Computed values

According to r2SCAN ΔSCF, amorphous In-Ga-Zn-O (In:Ga:Zn = 2:1:2) (defect-free) (remark: such values missed their lab check; a learned potential made the glass) has a mean over 7 quenched samples of the change in the mean E_B(O 1s) − E_B(Ga 2p) relative to crystalline β-Ga2O3 of -0.35 eV, a shift of the mean binding-energy separation E_B(O 1s) − E_B(Ga 2p) from its crystalline β-Ga2O3 value, lowest of 7 quenched samples of -0.43 eV, a change in the average core-level binding-energy difference O 1s minus Ga 2p from crystalline β-Ga2O3, maximum among 7 quenched samples of -0.27 eV, a sample-to-sample variation (1σ) of the shift in the average O 1s minus Ga 2p binding-energy separation for 7 quenched samples of 0.05 eV, a change in the mean O 1s − In 3d binding-energy difference relative to crystalline In2O3, mean over 7 quenched samples of 0.08 eV and a change in the average core-level binding-energy difference O 1s minus In 3d from crystalline In2O3, minimum among 7 quenched samples of 0.01 eV.

At the LAK ΔSCF on r2SCAN geometries level, amorphous Ga-Zn oxide (Ga:Zn = 1:5) (defect-free) (remark: such values missed their lab check; a learned potential made the glass) shows a mean over 7 quenched samples of the change in the mean E_B(O 1s) − E_B(Ga 2p) relative to crystalline β-Ga2O3 of -0.17 eV, a shift of the mean binding-energy separation E_B(O 1s) − E_B(Ga 2p) from its crystalline β-Ga2O3 value, lowest of 7 quenched samples of -0.31 eV, a change in the average core-level binding-energy difference O 1s minus Ga 2p from crystalline β-Ga2O3, maximum among 7 quenched samples of -0.02 eV, a sample-to-sample variation (1σ) of the shift in the average O 1s minus Ga 2p binding-energy separation for 7 quenched samples of 0.09 eV, a change in the mean O 1s − Zn 2p binding-energy difference relative to crystalline ZnO, mean over 7 quenched samples of -0.29 eV and a change in the average core-level binding-energy difference O 1s minus Zn 2p from crystalline ZnO, minimum among 7 quenched samples of -0.40 eV.

According to LAK ΔSCF on r2SCAN geometries, amorphous Ga2O3 (a-Ga2O3) (defect-free, quenched sample 5) (remark: such values missed their lab check; a learned potential made the glass) has a shift in the mean binding-energy separation (O 1s minus Ga 2p) with respect to crystalline β-Ga2O3 of -0.05 eV.